We ran r2SCAN+SOC on the Ca5Pd4Ag(101) surface [P4/mmm] (film 13.7 angstroms in thickness) (remark: doubtful: it includes the strain energy of another functional's geometry) and found that its surface energy γ is 1.18 J/m^2. We ran EAM (force field) on Ni7Cu2 [P-31m] and found that its lowest Γ-point phonon frequency excluding acoustic modes (imaginary reported as negative) is 111.8 cm-1. When NbSn3S8 [C2/m] is calculated with rVV10 (remark: without LO-TO splitting), the highest phonon wavenumber at q = 0 (without LO–TO splitting) is 311 cm-1. When a neutral magnesium vacancy (Vac(Mg)) in MgVSiO5 [Cc] (32 atoms/cell) is calculated with DFT-r2SCAN, the net μ_spin per cell is 2 μB and the largest on-site spin moment is 0.775 μB.